Calculated properties

Task: estimate the r2SCAN+rVV10 result for BiTeI (P3m1).
Answer: Bi-projected mean phonon frequency 74 cm⁻¹, Te-projected mean phonon frequency 96 cm⁻¹ and I-projected mean phonon frequency 71 cm⁻¹

Q: What does r2SCAN+U give for Co2FeGeO6 (R3)?
A: The Co-projected mean phonon frequency is 280 cm⁻¹, the Fe-projected mean phonon frequency is 246 cm⁻¹, the Ge-projected mean phonon frequency is 276 cm⁻¹ and the O-projected mean phonon frequency is 490 cm⁻¹.

Task: estimate the DFT (r2SCAN) result for SnMoO4 (I41md).
Answer: Sn-projected mean phonon frequency 207 cm⁻¹, Mo-projected mean phonon frequency 241 cm⁻¹ and O-projected mean phonon frequency 444 cm⁻¹

Q: What does r2SCAN+U give for SrNi3(CO3)4 (R32, #155)?
A: The Sr-projected mean phonon frequency is 147 cm⁻¹, the Ni-projected mean phonon frequency is 212 cm⁻¹, the C-projected mean phonon frequency is 1013 cm⁻¹ and the O-projected mean phonon frequency is 531 cm⁻¹.

Q: What does DFT (r2SCAN) give for BaPt2O6 (P-31m, #162)?
A: The first moment of the normalized phonon density of states is 349 cm⁻¹, the Debye temperature from the mean phonon frequency is 670 K, the largest phonon DOS gap is 144 cm⁻¹, the energy of zero-point lattice vibrations is 65.0 meV/atom and the cv at 298 K is 0.275 J/g·K.

Q: What does DFT (r2SCAN) give for CaP6N12H4 (Cmce, #64)?
A: The Ca-projected mean phonon frequency is 189 cm⁻¹, the P-projected mean phonon frequency is 589 cm⁻¹, the N-projected mean phonon frequency is 665 cm⁻¹ and the H-projected mean phonon frequency is 1652 cm⁻¹.

Q: What does DFT (r2SCAN) give for mullite-type Bi2Ga2Al2O9?
A: The Bi-projected mean phonon frequency is 113 cm⁻¹, the Ga-projected mean phonon frequency is 241 cm⁻¹, the Al-projected mean phonon frequency is 466 cm⁻¹ and the O-projected mean phonon frequency is 458 cm⁻¹.

Task: estimate the DFT (r2SCAN) result for Ba2Sr(BO3)2 (R-3m).
Answer: Ba-projected mean phonon frequency 99 cm⁻¹, Sr-projected mean phonon frequency 157 cm⁻¹, B-projected mean phonon frequency 881 cm⁻¹ and O-projected mean phonon frequency 434 cm⁻¹

Q: What does r2SCAN+rVV10 give for Pb2Bi2Te5 (P-3m1, #164)?
A: The first moment of the normalized phonon density of states is 79 cm⁻¹, the Debye temperature from the mean phonon frequency is 152 K, the largest phonon DOS gap is 0 cm⁻¹, the energy of zero-point lattice vibrations is 14.7 meV/atom and the cv at 298 K is 0.151 J/g·K.

Task: estimate the DFT (r2SCAN) result for AgZn2GaSe4 (I-42m).
Answer: Ag-projected mean phonon frequency 80 cm⁻¹, Zn-projected mean phonon frequency 139 cm⁻¹, Ga-projected mean phonon frequency 178 cm⁻¹ and Se-projected mean phonon frequency 158 cm⁻¹

Task: estimate the DFT (r2SCAN) result for CrSbSe (P213, #198).
Answer: Cr-projected mean phonon frequency 210 cm⁻¹, Sb-projected mean phonon frequency 125 cm⁻¹ and Se-projected mean phonon frequency 154 cm⁻¹

Task: estimate the DFT (r2SCAN) result for SmPO4 (P21/c).
Answer: Sm-projected mean phonon frequency 136 cm⁻¹, P-projected mean phonon frequency 651 cm⁻¹ and O-projected mean phonon frequency 512 cm⁻¹

Q: What does DFT (r2SCAN) give for NiCu2Zn (P4/mmm, #123)?
A: The Ni-projected mean phonon frequency is 185 cm⁻¹, the Cu-projected mean phonon frequency is 176 cm⁻¹ and the Zn-projected mean phonon frequency is 175 cm⁻¹.

Task: estimate the r2SCAN+rVV10 result for Li(O2)4 (R-3m).
Answer: Li-projected mean phonon frequency 305 cm⁻¹ and O-projected mean phonon frequency 379 cm⁻¹

Q: What does DFT (r2SCAN) give for YPdAs (Pnma, #62)?
A: The Y-projected mean phonon frequency is 151 cm⁻¹, the Pd-projected mean phonon frequency is 95 cm⁻¹ and the As-projected mean phonon frequency is 169 cm⁻¹.

Task: estimate the r2SCAN+U result for β′-lithium nickel phosphate.
Answer: Li-projected mean phonon frequency 377 cm⁻¹, Ni-projected mean phonon frequency 215 cm⁻¹, P-projected mean phonon frequency 647 cm⁻¹ and O-projected mean phonon frequency 524 cm⁻¹